{"formula": "TcB6O12", "sg": "P-1", "xc": "r²SCAN+rVV10", "rigidity modulus [GPa]": 28, "Young modulus [GPa]": 71}
{"formula": "Mn5Si3-type Zr5Si3", "sg": "P63/mcm", "xc": "r2SCAN", "rigidity modulus [GPa]": 89, "Young modulus [GPa]": 218, "experimental value": "Young's modulus 220 GPa"}